First-principles data

| Crystal | System | Functional | Remark | Result |
|---|---|---|---|---|
| bare Cu(111) surface | reaction [C4H9S]* + Ru(acac)2(CO)2 → acac* + [C4H9S]Ru(acac)(CO)2 (Ru(acac)2(CO)2 = bis(acetylacetonato)dicarbonylruthenium) at a full inhibitor layer of butanethiol (bound by BuSH → C4H9S* + ½ H2; 6.1 per nm²), 1.48 nm² cell | rev-vdW-DF2//r2SCAN+rVV10 | not checked against measurements; a structure isn't fully relaxed; a surface atom is drawn up, over an unknown barrier; an inhibitor lifts off the surface, over an unknown barrier; from a constrained structure, not a true saddle | ETS relative to the separated reactants 3.73 eV; surface reaction barrier starting from the adsorbed state 4.09 eV |
| bare Mo(110) surface | reaction Al(iBu)3 → Al(iBu)2* + iBu* (Al(iBu)3 = triisobutylaluminium) at a full inhibitor layer of aniline (bound by aniline → C6H6N* + ½ H2; 2.6 per nm²), 1.54 nm² cell, gas at 10 Pa | transition-state theory on r2SCAN+rVV10 | not checked against measurements; from a constrained structure, not a true saddle; with estimated vibrations | log10 of the forward prefactor in s⁻¹ at 250 °C, with the adsorbed state as the initial state 11.9; log10 of the surface reaction rate constant relative to the adsorbed state, k in s⁻¹, T = 250 °C -26.8 |
| a-HfO2 (6.7 OH/nm²) | reaction O-H* + Hf(MeCp)2Me(OMe) → O-Hf(MeCp)2(OMe)* + CH4 (Hf(MeCp)2Me(OMe) = methoxo(methyl)bis(methylcyclopentadienyl)hafnium) at a full inhibitor layer of ethanol (bound by EtOH + OH* → C2H5O* + H2O; 5.9 per nm²), less one molecule per cell,, 1.19 nm² cell, gas at 10 Pa | transition-state theory on r2SCAN+rVV10 | not checked against measurements; a spectator ligand has slipped on or left its metal; one patch of a glass that a learned potential made; with estimated vibrations | Arrhenius activation energy of the reaction from the adsorbed state at 250 °C 2.45 eV; log10 of the forward prefactor in s⁻¹ at 250 °C, with the adsorbed state as the initial state 10.1; log10 of the surface reaction rate constant relative to the adsorbed state, k in s⁻¹, T = 250 °C -13.5; log10(k_rev/s⁻¹) at 250 °C -4.9; log10 of the probability of reaction per gas-surface collision at 250 °C -24.2 |
| a-SiO2 (4.1 OH/nm²) | reaction O-H* + Co(iPr-amd)2 → O-Co(iPr-amd)* + HiPr-amd (Co(iPr-amd)2 = bis(N,N'-diisopropylacetamidinato)cobalt), 1.45 nm² cell, gas at 10 Pa | transition-state theory on HSE06-D3(BJ)//r2SCAN+rVV10 | r2SCAN+rVV10 missed its lab check on sticking probabilities; from a constrained structure, not a true saddle; one patch of a glass that a learned potential made; the slab has a lower form; with estimated vibrations | Arrhenius activation energy of the reaction from the adsorbed state at 250 °C 0.53 eV; log10 of the surface reaction rate constant relative to the adsorbed state, k in s⁻¹, T = 250 °C 4.2; log10 of the probability of reaction per gas-surface collision at 250 °C -3.6 |
| bare W(110) surface | reaction C4H12NSi* → CH3* + C3H9NSi* at a full inhibitor layer of bis(dimethylamino)dimethylsilane (bound by SiMe2(NMe2)2 → SiC4H12N* + C2H6N*; 1.3 per nm²), 1.48 nm² cell | r2SCAN+rVV10 | this method missed its lab check on layers' densities and losses; the products may lie far above their lowest places | reaction energy before product desorption 0.48 eV |
| Ru(0001)-(1×1)-H with H in fcc sites | tetrakis(ethylmethylamido)hafnium adsorbed, 1.01 nm² cell | rev-vdW-DF2//r2SCAN+rVV10 | not checked against measurements; crowded by its periodic images | molecular ΔE_ads (negative for binding) -1.06 eV |
| clean TiN(100) | bis(ethylcyclopentadienyl)ruthenium adsorbed on a full inhibitor layer of octylphosphonic acid (bound by OctPO3H2 → PC8H18O3* + ½ H2; 5.0 per nm²), less one molecule per cell,, 1.78 nm² cell | transition-state theory on r2SCAN+rVV10 | not checked against measurements; its electronic state is in doubt; with estimated vibrations | log10 of the molecular desorption rate constant in s⁻¹ at 150 °C 12.5 |
| amorphous Al2O3 with 7.2 OH per nm² | reaction [C5H7O2]* + MoO2Cl2 → Cl* + [C5H7O2]MoO2Cl* at a full inhibitor layer of acetylacetone (enol) (bound by Hacac + OH* → C5H7O2* + H2O; 3.6 per nm²), less one molecule per cell,, 1.11 nm² cell, gas at 10 Pa | transition-state theory on HSE06-D3(BJ)//r2SCAN+rVV10 | not checked against measurements; a surface atom is drawn up, over an unknown barrier; from a constrained structure, not a true saddle; one patch of a glass that a learned potential made; the product can fall back, so it assumes a further step that takes 1 s; the slab has a lower form; the top may be a constrained point on the way into the layer; with estimated vibrations | log10 of the net rate per site in s⁻¹ at 550 °C, for this reaction in the absence of competing ones -12.7 |
| clean NiAl(110) | MoO2Cl2 adsorbed on a full inhibitor layer of aniline (bound by aniline → C6H6N* + ½ H2; 4.3 per nm²), less one molecule per cell,, 0.92 nm² cell | r2SCAN+rVV10 | - | nearest-neighbor distance from the molecule's Mo to surface Ni 2.51 Å; nearest-neighbor distance from the molecule's O to surface Al 1.82 Å; height of the precursor's Mo relative to the undisturbed layer's topmost non-H atom -3.3 Å; total Bader charge of the adsorbed molecule -2.19 e |
| Si(100)-(2×1) surface with one NH2 and one H per dimer and all NH2 groups aligned on one side of the row | reaction Si-H* + MoOCl4 → Si-Cl* + MoHOCl3, 1.18 nm² cell | HSE06-D3(BJ)//r2SCAN+rVV10 | r2SCAN+rVV10 missed its lab check on barriers; its electronic state is in doubt | ETS relative to the separated reactants -0.71 eV |